First-principles data

| Formula | Case | Functional | Remark | Result |
|---|---|---|---|---|
| a-In–Ga–Zn–O with cation ratio In:Ga:Zn = 3:1:2 | O atom (bonded to 1 In, 1 Ga and 2 Zn at 1.94 to 2.24 Å), pristine, quenched model 1 | HSE06 on r2SCAN geometries | such values missed their lab check; a learned potential made the glass | ¹⁷O quadrupole coupling constant (C_Q) 3.03 MHz |
| a-InGaZnO4 cooled at a rate of 270 × 10¹² K/s | O atom (bonded to 2 In and 1 Zn; 3.49 Å from the defect) at interstitial H (charge -1; as a hydroxyl; nearest metals In at 2.7 Å, In at 2.8 Å, Ga at 3.2 Å, In at 3.5 Å and Zn at 3.5 Å) | r²SCAN | such values missed their lab check; a learned potential made the glass; it may ionize in a larger cell; metals trap two of the electrons, and in HSE06 such forms are almost never as stable as charge +1 | ¹⁷O quadrupole coupling constant (C_Q) -5.20 MHz; electric field gradient asymmetry parameter 0.65 |
| amorphous In-Ga-Zn oxide (In:Ga:Zn = 5:1:3) | O atom (bonded to 3 In and 1 Zn; 2.80 Å from the defect) at an O vacancy (charge 0; the missing O was bonded to 4 In; nearest metals In at 1.7 Å, In at 1.9 Å, In at 2.1 Å, In at 2.6 Å and Zn at 3.2 Å) | HSE06 on r2SCAN geometries | such values missed their lab check; a learned potential made the glass; it may ionize in a larger cell | ¹⁷O quadrupole coupling constant (C_Q) 2.45 MHz |
| a-In–Ga–Zn–O with cation ratio In:Ga:Zn = 1:2:1 | O atom (bonded to 1 In and 2 Ga at 1.80 to 2.12 Å), pristine, quenched model 2 | HSE06 on r2SCAN geometries | such values missed their lab check; a learned potential made the glass | ¹⁷O quadrupole coupling constant (C_Q) 4.66 MHz |
| a-InZnO (In:Zn = 5:1) | O atom (bonded to 3 In and 1 Zn; 3.88 Å from the defect) at interstitial H (charge +1; as a hydroxyl; nearest metals In at 2.6 Å, In at 2.7 Å, In at 2.9 Å, In at 3.0 Å and In at 3.2 Å) | HSE06 on r2SCAN geometries | such values missed their lab check; a learned potential made the glass | ¹⁷O quadrupole coupling constant (C_Q) -3.63 MHz |
| a-InGaO (In:Ga = 1:1) | O atom (bonded to 2 In and 1 Ga; 3.38 Å from the defect) at interstitial H (charge -1; as a hydroxyl; nearest metals In at 2.7 Å, In at 2.7 Å, Ga at 2.9 Å, In at 3.0 Å and In at 3.0 Å) | LAK on r2SCAN geometries | such values missed their lab check; a learned potential made the glass; metals trap two of the electrons, and in HSE06 such forms are almost never as stable as charge +1 | ¹⁷O quadrupole coupling constant (C_Q) 4.11 MHz |
| amorphous Ga2O3 | O atom (bonded to 3 Ga at 1.84 to 1.98 Å), defect-free, quenched sample 2 | r²SCAN | such values missed their lab check; a learned potential made the glass | ¹⁷O quadrupole coupling constant (C_Q) 5.11 MHz; electric field gradient asymmetry parameter 0.38 |
| a-In–Ga–Zn–O with cation ratio In:Ga:Zn = 3:2:1 | O atom (bonded to 2 In, 1 Ga and 1 Zn; 3.76 Å from the defect) at an O vacancy holding one H (charge +1; as H on metal; the missing O was bonded to 3 In and 1 Ga; nearest metals In at 1.9 Å, In at 2.2 Å, In at 2.6 Å, Ga at 2.7 Å and In at 3.8 Å) | LAK on r2SCAN geometries | such values missed their lab check; a learned potential made the glass | ¹⁷O quadrupole coupling constant (C_Q) -2.48 MHz |